Computed values

formula; space group; system; functional; remark; result; lab value
As4Se3; R-3m; at 6 GPa; r2SCAN+D3(BJ); without LO-TO splitting; highest zone-center phonon frequency 279 cm⁻¹; -
intermetallic FeIr2Cd3; P4/mmm; -; BLYP; not the ground state; net magnetic moment 0.5 μB per atom; -
In2Ga2SbAs3; Cm; -; HSEsol+SOC; -; theoretical band gap 0.3 eV; -
intermetallic TiRuNiAl; P4mm; -; PBEsol; -; bulk modulus 199 GPa; -
RbLi2ScP2 (rubidium lithium scandium phosphide); P-3m1; -; r2SCAN; -; volume 21 Å³ per atom; -
PbZrO3 (lead zirconium oxide); Cm; -; SevenNet-0 (machine-learned potential); -; formation energy -2.5 eV per atom; -
YHf2N3 (yttrium hafnium nitride); P-3m1; -; PBEsol; -; "density of states within about 0.2 eV of the Fermi level 0.245 states/eV per atom; shear modulus (Hill average) 167.9 GPa; Young's modulus (Hill average) 409.4 GPa; elastic constant C11 455.7 GPa; elastic constant C12 122.6 GPa; elastic constant C13 147.9 GPa"; -
SrCd2PbTeSe3; Pm; -; DD-r2SCANH; -; theoretical smallest direct gap 2.541 eV; -
BaB2GeO6; R-3; +1.5% uniaxial strain along [0001], other dimensions held; PBEsol; -; static dielectric constant 11; -
Mg2CdZnO4 (magnesium cadmium zinc oxide); R-3m; -; MACE-MPA-0 (machine-learned potential); -; formation energy -2.0 eV per atom; -
intermetallic MgAg5; F-43m; -; r2SCAN-L; -; formation energy 0.1 eV per atom; -
AlBN2; Pmn21; -0.5% biaxial strain in the (001) plane; r2SCAN; -; volume 8 Å³ per atom; -
LaFe2P2 (lanthanum iron phosphide); I4/mmm; at 6 GPa; HSE06; without LO-TO splitting; highest zone-center phonon frequency 439 cm⁻¹; -
ordered CdSe0.2Te0.8; I-4m2; -; r2SCAN; -; volume 34 Å³ per atom; -
SrGa2Si2 (strontium gallium silicide); P-3m1; -; HSE06; -; volume 23 Å³ per atom; -
rutile TiO2; P42/mnm; -; PBEsol; -; "shear modulus (Hill average) 110.2 GPa; Young's modulus (Hill average) 284.5 GPa; energy relative to the anatase structure 19.85 meV/atom; Poisson's ratio (Hill average) 0.291"; shear modulus 115 GPa (rutile), Young's modulus 282 GPa (rutile, polycrystal, 298 K), Poisson's ratio 0.28 (rutile)
intermetallic MgAu2ZnSn; P3m1; -; PBEsol; -; "shear modulus (Hill average) 20.51 GPa; Young's modulus (Hill average) 56.80 GPa; elastic constant C11 117.2 GPa; elastic constant C12 65.71 GPa; elastic constant C13 58.03 GPa; elastic constant C33 140.6 GPa"; -
Al2SSe2; Cc; -; PBE0; -; theoretical band gap 4.4 eV; -
IrRhPt10; I4/mmm; at 4.5 GPa; SG4; -; density of states within about 0.4 eV of the Fermi level 1.432 states/eV per atom; -
TlSbTe2; R3m; -; r2SCAN; without LO-TO splitting; highest zone-center phonon frequency 145 cm⁻¹; -
AgInZrSe3 (silver indium zirconium selenide); P21/m; -; PBEsol; -; formation energy -0.8 eV per atom; -
intermetallic V2Cr3; I4/mmm; -1% biaxial strain in the (110) plane; HSE06; -; theoretical band gap 0.0 eV; -
Co2GaGe; Fm-3m; -; TM; -; "density of states within about 0.2 eV of the Fermi level 0.354 states/eV per atom; mean Fermi velocity 5.591 10⁵ m/s; spin polarisation near the Fermi level 33.37 %; largest spin moment on one atom 0.708 μB"; -
GaAlNP; P3m1; at 1.5 GPa; LDA; -; volume 15 Å³ per atom; -